DFT results

Task: estimate the r2SCAN result for LaBi₃TeO₈ [Cm, monoclinic].
Answer: volume 17.5 Å³/atom

Q: What does r²SCAN+U give for Cu3B7O12 [F-43c]?
A: The E_form is -2.18 eV/atom.

Q: What does r²SCANh give for EuSc₂₂HfTe₁₂S₂₄ [Pmm2, orthorhombic]?
A: The density is 3.93 g/cm3 and the energy relative to competing phases is 41 meV per atom.

Q: What does r²SCAN+D4 give for BiSb₃O₄(AsO₄)₄ [P1, triclinic]?
A: The net magnetic moment μ is 0.00 Bohr magnetons per atom.

Q: What does r²SCAN+U+rVV10 give for Li₂CoO₂ [P3̄m1, trigonal]?
A: The net magnetic moment μ is 0.00 Bohr magnetons per atom.

Task: estimate the r2SCAN result for the PdThSe₂ (101̄) surface [P2₁/c, monoclinic] (remark: may be polar).
Answer: surface energy σ 0.71 J/m2

Task: estimate the r2SCAN result for the HfZn₂Al (221) surface [P4/mmm, tetragonal].
Answer: electron work function 4.18 eV

Task: estimate the HSE06+D3 result for Sc2TeSe2 [R-3m].
Answer: theoretical smallest direct band-gap energy Eg,dir 2.29 eV, theoretical Eg (with SOC) 1.31 eV, density 5.03 g/cm3 and energy relative to competing phases 85 meV per atom

Q: What does r²SCAN+rVV10 give for BaLa₂O₄ [Fd3̄m, cubic]?
A: The net magnetic moment μ is 0.00 Bohr magnetons per atom.

Q: What does r²SCAN+U give for RhVO₄ [P2₁, monoclinic]?
A: The spontaneous magnetization is 0.00 T.

Q: What does HSE06 give for TlSbSi₂Se₆ [P1̄, triclinic]?
A: The theoretical smallest direct band-gap energy Eg,dir is 2.59 eV and the theoretical Eg (with SOC) is 2.47 eV.

Task: estimate the r2SCAN result for MnCo₃Si₄ [R3, rhombohedral].
Answer: density 6.61 g/cm3, energy relative to competing phases 32 meV per atom, crystal binding energy relative to isolated atoms 4.93 eV/atom and density of states at the Fermi level 0.07 per eV per atom

Q: What does r²SCAN+rVV10 give for the SrPb₂TeSe₂ (011̄2) surface [P3̄m1, trigonal]?
A: The surface energy σ is 0.40 J/m2.

Q: What does r²SCAN+rVV10 give for the BiIn₂O₃F₃ (131) surface [P2₁/c, monoclinic] (same facet, different termination)?
A: The surface energy σ is 0.79 J/m2.

Q: What does r2SCAN give for Gd₂LuMg₂Si₃O₁₁N [I4̄, tetragonal]?
A: The bulk modulus B is 169 GPa.

In experiments on Zn2GeO4 (willemite, R-3), the band gap is 4.6 eV.
Q: What does evGW0 give for tetragonal spinel Zn₂GeO₄?
A: The theoretical energy band gap is 4.63 eV.

Task: estimate the r²SCAN+rVV10 result for Ta3Ge [P42/n].
Answer: E_form -0.34 eV/atom

Task: estimate the r2SCAN result for Sr2Cu2CoO2S2 [I4/mmm].
Answer: density 5.38 g/cm3, energy relative to competing phases 65 meV per atom and crystal binding energy relative to isolated atoms 4.64 eV/atom

Q: What does r2SCAN give for the alpha2-Au₃Zn (210) surface?
A: The electron work function is 4.99 eV.

Q: What does the study of a defect in HSE06 (with r²SCAN's lattice and size correction) give for O-site F in BiSbSiO₆ [P312, trigonal]?
A: The HSE06 donor transition level of the dopant below the conduction-band minimum is 1.17 eV, the EA − E_VBM of the defect (HSE06) is 3.03 eV and the deepest defect energy level above the VBM or below the CBM, whichever is closer (DFT-HSE06) is 1.17 eV.

Q: What does HSE06+D3 give for (NO₂)₈(IF₆)(PF₆)₇ [Cmmm, orthorhombic]?
A: The E_form is -1.79 eV/atom.

Task: estimate the r²SCAN+rVV10 result for the CaMgSeS (101̄7) surface [R3m, rhombohedral].
Answer: surface energy σ 0.78 J/m2

Task: estimate the r2SCAN result for BaRuIrB₂ [I4̄m2, tetragonal].
Answer: density 8.35 g/cm3, energy relative to competing phases -25 meV per atom, crystal binding energy relative to isolated atoms 6.08 eV/atom and density of states at the Fermi level 0.54 per eV per atom

Task: estimate the r2SCAN result for the (10-11) surface of Mo2Tc2C3 [P63/mmc].
Answer: electron work function 4.86 eV